## triclinic Ti2Fe3Li5O10 (P-1, No. 2)
r2SCAN+U results
modulus of elasticity in tension: 170 GPa

## tetragonal Ir3Si (I4/mcm, No. 140)
DFT-r2SCAN results
modulus of elasticity in tension: 326 GPa